crystal & system & functional & remark & result \\
\hline
the aqueous cleavage of the Si-N bond of SiF3-NHBH2 (a cluster model of SiBN) by HF2⁻ & 3 further explicit waters, etchant at 1 mol/L, associative path & LC-ωPBE-D3(BJ)/SMD//B3LYP-D4 & this method missed its lab check; ωB97M-V's Si-N barriers are far below those from measured etch rates & free energy of activation ΔG_act (25 °C, max. rise from reactants or any prior minimum) 46.6 kJ/mol; common logarithm of the transition-state theory (TST) rate per bond per second in 1 molar etchant at 25 °C 4.6 \\
cleavage of the Si-N bond in Si(NH2)F2-N(SiH3)2 (Si3N4 cluster model) by aqueous F⁻ in the presence of NH4⁺ & microsolvated by 3 additional H2O, c(preassociated etchant) = 1 mol/L, associative path & ωB97M-V/SMD//B3LYP-D4 & this method missed its lab check; probably overstates the barrier, as another protonated group would leave first; counts from a minimum that may not be reached; ωB97M-V's Si-N barriers are far below those from measured etch rates & Gibbs free energy of activation ΔG‡ at 25 °C for the greatest climb from the reactants or any previously reached minimum (whether or not on the path) 43.8 kJ/mol; common logarithm of the transition-state theory (TST) rate per bond per second with 1 molar pre-associated etchant at 25 °C 5.1 \\
Ge-Ge bond oxidation of GeH2(OH)-GeH3 (germanium cluster model) by H2O2 with F⁻ in aqueous solution & one-step oxidation mechanism, with 3 additional explicit waters, etchant as a preformed complex at 1 M & PBE0-D3(BJ)/SMD//B3LYP-D4 & this method missed its lab check; ωB97M-V's barriers for Ge and SiGe are far above those from measured etch rates & free energy of activation ΔG_act (25 °C, max. rise from reactants or any prior minimum) 116.7 kJ/mol; common logarithm of the transition-state theory (TST) rate per bond per second with 1 molar pre-associated etchant at 25 °C -7.6 \\
rupture of the silicon–carbon bond of the low-k organosilicate model compound Si(OH)3-CH3 by the HF2⁻ anion in an aqueous medium & explicit solvation by 4 further H2O, 1 mol dm⁻³ etchant, by an associative mechanism & LC-ωPBE-D3(BJ)/SMD//B3LYP-D4 & this method missed its lab check & free energy of activation ΔG_act (25 °C, max. rise from reactants or any prior minimum) 163.3 kJ/mol; common logarithm of the transition-state theory (TST) rate per bond per second in 1 molar etchant at 25 °C -15.8 \\
the aqueous cleavage of the Si-H bond of SiH-H on an edge of a ten-atom cage cut from silicon and capped with H, as on a (100) face (a cluster model of silicon) by OH⁻ with N(CH3)4⁺ & 3 further explicit waters, etchant at 1 mol/L, its parts already together, associative path & r2SCAN-D4/SMD//B3LYP-D4 & this method missed its lab check; B3LYP-D4 and ωB97M-V disagree, so the saddle may be misplaced & free energy of activation ΔG_act (25 °C, max. rise from reactants or any prior minimum) 54.5 kJ/mol; common logarithm of the transition-state theory (TST) rate per bond per second with 1 molar pre-associated etchant at 25 °C 3.2 \\
the aqueous cleavage of the Ge-Ge bond of GeH2(GeH3)-GeH3 (a cluster model of germanium) by OH⁻ & 2 further explicit waters, etchant at 1 mol/L, direct path with no adduct & ωB97M-V/C-PCM//B3LYP-D4 & this method missed its lab check; ωB97M-V's barriers for Ge and SiGe are far above those from measured etch rates & free energy of activation ΔG_act (25 °C, max. rise from reactants or any prior minimum) 81.0 kJ/mol; common logarithm of the transition-state theory (TST) rate per bond per second in 1 molar etchant at 25 °C -1.4 \\
aqueous reaction Si(CH3)(OH)2-OH + H2O (Si–O cleavage, low-k organosilicate cluster model) & microsolvated by 3 additional waters, in pure water, associative channel, not the lowest located & PBE0-D3(BJ)/SMD//B3LYP-D4 & this method missed its lab check & free energy of activation ΔG_act (25 °C, max. rise from reactants or any prior minimum) 110.4 kJ/mol \\
the aqueous cleavage of the Si-O bond of SiF3-OAl(OH)3⁻ (a cluster model of a silicate of Al) by HF with H3O⁺ & 3 further explicit waters, etchant at 1 mol/L, its parts already together, associative path & PBE0-D3(BJ)/SMD//B3LYP-D4 & this method missed its lab check; the metal has fewer neighbors than in many solids, so may react far more easily than its film; the metal may hold too few waters; forms with a further bridge, which can be much lower, were left out & free energy of activation ΔG_act (25 °C, max. rise from reactants or any prior minimum) 40.6 kJ/mol; common logarithm of the transition-state theory (TST) rate per bond per second with 1 molar pre-associated etchant at 25 °C 5.7 \\